Task: estimate the HSE06 ΔSCF on r2SCAN geometries result for an In atom (with a share of the trapped electrons; neighbours O at 2.04, 2.19, 2.32 and 2.40 Å; nearest metal In at 2.90 Å; 5.04 Å from the defect) at an O vacancy holding one H (charge -1; as H on metal; the missing O was bonded to 3 In; nearest metals In at 2.0 Å, In at 2.2 Å, In at 2.3 Å, Ga at 3.2 Å and Zn at 3.6 Å) in amorphous InGaZnO$_4$ with a low mass density of 4.75 g cm⁻³ (remark: not checked against measurements; a learned potential made the glass; it may ionize in a larger cell; metals trap two of the electrons, and in HSE06 such forms are almost never as stable as charge +1; without the cell's charged background, about 0.2 eV higher per unit of positive charge).
Answer: In 3d core-level binding energy shift relative to the In average in the defect-free film -1.21 eV

Task: estimate the RPBE result for an adatom of lutetium on the L12 Al$_3$Lu(111) surface terminated by both aluminum and lutetium (bulk-terminated surface) (remark: the same calculation in r2SCAN missed its lab check on pure metals' adatoms; this ideal face wouldn't be stable in equilibrium).
Answer: migration barrier 0.51 eV and diffusion activation energy including the defect formation energy, for the stoichiometric crystal at 300 °C 1.71 eV

Q: What does HSE06 on r2SCAN geometries give for an O atom (bonded to 3 In and 1 Ga; 3.88 Å from the defect) at an O vacancy holding one H (charge -1; as H on metal; the missing O was bonded to 3 In and 1 Ga; nearest metals In at 1.6 Å, In at 1.7 Å, In at 2.5 Å, In at 3.3 Å and In at 3.4 Å) in amorphous indium gallium zinc oxide with an atomic ratio of In:Ga:Zn = 4:1:1 (remark: such values missed their lab check; a learned potential made the glass; it may ionize in a larger cell; metals trap two of the electrons, and in HSE06 such forms are almost never as stable as charge +1)?
A: The ¹⁷O quadrupolar coupling constant C_Q is 4.61 MHz.

Task: estimate the optB88-vdW on rev-vdW-DF2 geometries result for an ordered monolayer of the phosphonic acid C12H27O3P (R-PO(OH)2 → RPO3H* + ½ H2, R = dodecyl) on bare Ta(110) substrate (coverage 5.21 molecules nm⁻², 2 per surface cell) (remark: not checked against measurements).
Answer: reaction energy per molecule relative to the uncoated surface and gas-phase molecules (negative = favorable) -4.36 eV

Q: What does HSE06-D3//r2SCAN+rVV10 give for atomic H adsorbed on Si(111), with one F on each top Si atom (0.87/nm² coverage) (remark: not checked against measurements; an idealized termination; a bond of the surface opens)?
A: The E$_{ads}$ (negative for stable adsorption) is -0.87 eV and the adsorption energy referenced to half a gas-phase H$_2$ molecule is 1.40 eV.

Q: What does r2SCAN+rVV10 give for α-cristobalite SiO2(101) with 4.9 F per nm², after replacing 1.2 O per nm² by 2 F each (1.63 nm² cell)?
A: The q_Si from Bader analysis before modification, averaged over surface Si that will bond to 1 added F is 3.37 e, the mean Bader charge of surface Si bonded to 1 added F, after modification is 3.38 e, the average initial length of the Si–O back bonds left unbroken by the modification, for surface Si atoms that bond to 1 added F is 1.612 Å and the final mean length of surviving Si–O back bonds at surface Si coordinated by 1 added F is 1.603 Å.

Task: estimate the ωB97M-V//PBE0-D3(BJ) result for gaseous Ru(acnac)2 (acnac: 4-methylamino-3-penten-2-onato).
Answer: ground-state spin multiplicity 3

Task: estimate the rev-vdW-DF2 result for an ordered monolayer of the amine C8H19N (R-NH2 → RNH2*, R = octyl) on adsorbate-free α-Al$_2$O$_3$(0001) (remark: not checked against measurements; a small difference, which magnifies errors).
Answer: energy change per molecule added on taking the packing density from 2.56 to 3.41 per nm² (negative if energy is released) -1.8 eV and energy change per molecule added on taking the packing density from 3.41 to 5.11 per nm² (negative if energy is released) -1.6 eV